Computed values

* Al3Y2Ge (space group Pmm2): r2SCAN reflectivity at 450 nm 48 %, reflectivity at 550 nm 53 %, reflectivity at 633 nm 59 %, reflectivity at 650 nm 61 %
* Co2HfGe (space group Fm-3m): r2SCAN reflectivity at 450 nm 43 %, reflectivity at 550 nm 56 %, reflectivity at 633 nm 47 %, reflectivity at 650 nm 46 %
* Y3Rh7Cu2 (space group R-3m): r2SCAN reflectivity at 450 nm 60 %, reflectivity at 550 nm 65 %, reflectivity at 633 nm 65 %, reflectivity at 650 nm 66 %
* ordered Cu4Te0.5S2.5 (space group F-43m): r2SCAN reflectivity at 450 nm 23 %, reflectivity at 550 nm 15 %, reflectivity at 633 nm 7 %, reflectivity at 650 nm 7 %
* Ag2Mg9Ca3 (space group Immm): r2SCAN reflectivity at 450 nm 72 %, reflectivity at 550 nm 80 %, reflectivity at 633 nm 81 %, reflectivity at 650 nm 81 %
* Ag3PtBa4 (space group Pmm2): r2SCAN reflectivity at 450 nm 43 %, reflectivity at 550 nm 42 %, reflectivity at 633 nm 48 %, reflectivity at 650 nm 49 %
* Ga5Ir4Ru (space group P4/mmm): r2SCAN reflectivity at 450 nm 42 %, reflectivity at 550 nm 44 %, reflectivity at 633 nm 48 %, reflectivity at 650 nm 49 %
* V2ScSr3O9 (space group P-3m1): r2SCAN+U reflectivity at 450 nm 25 %, reflectivity at 550 nm 20 %, reflectivity at 633 nm 16 %, reflectivity at 650 nm 16 %